First-principles data

monoclinic (P21/c) ZrO2 with Tm on 6.25% of the cation sites and compensating vacancies on 1.56% of the O sites (stress-free, one quasi-random Zr30Tm2O63 cell) was studied in r²SCAN+rVV10, where its mean q<sub>B</sub>(Tm) equals 2.19 e, its mean q<sub>B</sub>(Zr) equals 2.68 e and its mean q<sub>B</sub>(O) equals -1.35 e.